DFT results

When PbSi5C6 in P-4m2 is calculated with DFT-HSE06, the calculated smallest direct gap is 1.716 eV.

When BaAs in P-62m is calculated with DFT-r2SCAN (remark: without LO-TO splitting), the highest zone-center phonon is 243 cm⁻¹.

We ran TASK on MgCu2SiS2Se2 in Fmm2 and found that its calculated band gap is 2.50 eV.

We ran DFT (LDA) on B2 AlPd in Pm-3m and found that its volume is 13.7 Å³ per atom.

When Hf6Nb2MoIn3 in Cmmm is calculated with DFT-PBEsol, the density is 11.75 g/cm³, the mean distance to the nearest neighbour is 2.906 Å, the lattice constant a is 4.900 Å, the lattice constant b is 14.68 Å, the lattice constant c is 6.671 Å and the mean distance from the Mo site to its 8 nearest neighbours is 2.864 Å.

When Al4NiCuRh6 in I4/mmm (under biaxial strain of -1.5% in the (100) plane) is calculated with PET-OMat-S (machine-learned potential) (remark: without LO-TO splitting), the highest zone-center phonon is 368 cm⁻¹.

We ran SOGGA on Hf4CN2 in I-4m2 and found that its volume is 13.2 Å³ per atom.

We ran HISS on WTe3Se8 in R-3m (P = 3 GPa) and found that its density of states within about 0.4 eV of the Fermi level is 0.280 states/eV per atom.